According to the RPA on the bulk modulus (on r²SCAN's orbitals), Cu2Si (space group P-62m, no. 189) has a RPA bulk modulus of 138.9 GPa.
At the r²SCAN level, K4Mg3H10 (space group I4/mmm, no. 139) shows a modulus of elasticity in shear of 25 GPa and a tensile modulus of 59 GPa.
At the r²SCAN level, Mn3SnGe2 (space group P6/mmm, no. 191) shows a net spin moment of 0.00 μB/atom.
At the HSE06 level, MgZnS2 (space group P-4m2, no. 115) shows a ΔE_f of -1.26 eV/atom.
According to r²SCAN, Mn4N3 (space group I4/mmm) has a ΔE_f of -0.54 eV/atom.
At the r²SCAN level, double perovskite Ba2YNbO6 shows a net spin moment of 0.00 μB/atom.
At the r²SCAN level, FeCoB (space group Fmmm, no. 69) shows an average volume per atom of 8.8 Å³/atom.
At the r²SCAN+rVV10 level, Zn4MnTe4Se (space group I-4, no. 82) shows a modulus of elasticity in shear of 22 GPa and a tensile modulus of 58 GPa.
At the HSE06 level, Cu2AlBS4 (space group I-4, no. 82) shows a calculated E_g^dir of 3.00 eV.
At the r²SCAN level, Sc3SiN2 (space group P63/mmc, no. 194) shows a bulk modulus B of 154 GPa.
At the r²SCAN level, NbMn2 Laves phase shows a largest local moment of 2.98 Bohr magnetons, a net magnetization of 0.00 T and an absolute DOS spin polarization at E_F of 0.00 %.
At the r²SCAN+DMFT at 600 K with a fixed double counting, paramagnetic level, HfWTc2 (space group Fm-3m, no. 225) shows a DMFT gap in the paramagnetic phase of 0.0 eV, a DMFT mass renormalization of 1.05, an instantaneous on-site magnetic moment m_inst (DMFT) of 1.613 Bohr magnetons and a DMFT persistent local moment of 0.00 Bohr magnetons.